Relaxed structures from a DFT study of N on O's site next to Nb on Zr's site in ZrO2 (P21/c); on the O site with 4 Zr at a mean 2.21 Å

They can include metastable forms, forms that only their symmetry keeps from distorting, and reference structures, such as a clean host or a free molecule. Many lattices were held, and may come from another functional. Learned potentials proposed many of the starting structures, and made any amorphous part.

A supercell with the defect (1 N, 1 Nb, 95 O and 47 Zr atoms, charge -1, net moment 1 μB), relaxed in HSE06:
144
Lattice="-4.2917 -10.4497 -5.2508 4.2917 -10.4497 5.2508 -11.1685 5.2249 5.2802" pbc="T T T"
Zr -3.368 -10.235 -3.729
O -4.943 -9.108 -2.749
O -4.497 -11.791 -2.495
O -4.495 -6.569 -2.494
O -2.625 -14.779 -1.832
O -7.779 -9.558 -1.822
O -2.614 -9.56 -1.838
O -2.615 -4.326 -1.828
Zr -6.08 -10.66 -1.518
Zr -6.064 -5.452 -1.516
Zr -3.818 -13.28 -1.094
Zr -3.81 -8.065 -1.099
Zr -9.021 -8.01 -1.044
O -2.105 -17.392 -0.785
O -7.259 -12.171 -0.777
O -2.112 -12.16 -0.781
O -12.462 -6.925 -0.757
O -7.251 -6.942 -0.784
O -2.101 -6.941 -0.79
O -0.223 -19.634 -0.124
O -5.379 -14.406 -0.118
O -0.231 -14.402 -0.117
O -10.55 -9.215 -0.093
O -5.371 -9.18 -0.119
O -0.224 -9.182 -0.126
O -5.379 -3.958 -0.114
O -0.219 -3.952 -0.119
O -10.544 -3.908 -0.114
O -4.932 -11.718 0.139
N -10.14 -6.513 0.137
O -4.921 -6.495 0.134
O -3.049 -13.957 0.796
O -8.186 -8.749 0.803
O -3.041 -8.738 0.793
O -13.356 -3.505 0.821
O -8.199 -3.518 0.793
O -3.049 -3.512 0.798
Zr -1.338 -18.064 1.104
Zr -6.5 -12.832 1.12
Zr -1.343 -12.84 1.107
Nb -11.611 -7.572 1.08
Zr -6.497 -7.613 1.108
Zr -1.33 -7.611 1.101
Zr -11.637 -2.392 1.123
Zr -6.503 -2.395 1.113
Zr -1.339 -2.388 1.109
Zr -4.25 -15.452 1.533
Zr 0.91 -15.451 1.528
Zr -9.426 -10.198 1.541
Zr -4.245 -10.225 1.534
Zr 0.908 -10.226 1.526
Zr -9.427 -5.041 1.512
Zr -4.248 -5.005 1.538
Zr 0.933 -4.99 1.518
Zr -4.249 0.234 1.556
O -2.528 -16.566 1.837
O -2.537 -11.348 1.848
O -7.672 -6.117 1.85
O -2.535 -6.124 1.839
O -2.54 -0.899 1.842
O -7.703 -11.348 1.855
O -12.809 -6.124 1.857
O -7.693 -0.904 1.85
O -5.803 -14.324 2.513
O -0.654 -14.329 2.51
O -11.004 -9.108 2.534
O -5.808 -9.104 2.512
O -0.656 -9.107 2.505
O -10.97 -3.885 2.522
O -5.808 -3.88 2.517
O -0.653 -3.88 2.502
O -5.826 1.353 2.525
O -5.344 -17.008 2.724
O -0.205 -6.572 2.749
O -10.513 -11.792 2.776
O -5.363 -11.783 2.765
O -0.207 -11.792 2.76
O -10.494 -6.562 2.79
O -5.351 -6.566 2.766
O -10.51 -1.348 2.771
O -5.363 -1.343 2.77
O -8.647 -14.775 3.446
O -3.474 -14.773 3.42
O 1.674 -9.554 3.419
O -8.643 -9.539 3.428
O -3.476 -9.545 3.424
O -8.633 -4.332 3.45
O -3.476 -4.326 3.424
O -8.632 0.896 3.42
Zr -6.934 -10.669 3.737
Zr -1.767 -10.67 3.741
Zr -12.068 -5.459 3.749
Zr -6.934 -5.447 3.742
Zr -1.764 -5.447 3.728
Zr -6.924 -0.225 3.749
Zr -6.902 -15.912 3.775
Zr -12.073 -10.663 3.751
Zr -12.071 -0.223 3.753
Zr -9.827 -13.287 4.174
Zr -4.676 -13.284 4.165
Zr 0.475 -13.284 4.162
Zr -9.844 -8.057 4.166
Zr -4.678 -8.056 4.163
Zr 0.48 -8.057 4.156
Zr -9.824 -2.848 4.167
Zr -4.68 -2.838 4.17
Zr -9.819 2.382 4.183
O -8.128 -12.15 4.489
O -2.967 -12.157 4.472
O 2.186 -12.165 4.466
O -8.123 -6.943 4.484
O -2.968 -6.932 4.474
O -8.123 -1.715 4.486
O -6.246 -9.174 5.139
O -1.087 -9.178 5.14
O -6.24 -3.96 5.148
O -10.945 -11.714 5.408
O -5.79 -11.707 5.39
O -0.638 -11.719 5.391
O -10.946 -6.497 5.41
O -5.791 -6.498 5.398
O -0.633 -6.493 5.371
O -10.94 -1.265 5.401
O -5.788 -1.282 5.4
O -10.946 3.951 5.413
O -3.909 -8.741 6.047
O 1.244 -8.734 6.048
O -9.002 1.667 6.039
O -9.066 -8.738 6.065
O -9.065 -3.514 6.069
O -3.906 -3.521 6.059
Zr -7.357 -7.617 6.372
Zr -2.2 -7.609 6.364
Zr -7.351 -2.394 6.377
Zr -5.106 -10.224 6.79
Zr -5.101 -5.009 6.81
O -8.551 -11.346 7.118
O -8.557 -6.127 7.115
O -3.41 -6.146 7.119
O -8.556 -0.919 7.125
O -6.676 -9.114 7.77
O -6.68 -3.885 7.776
O -6.231 -6.574 8.026
Zr -7.783 -5.451 9.006
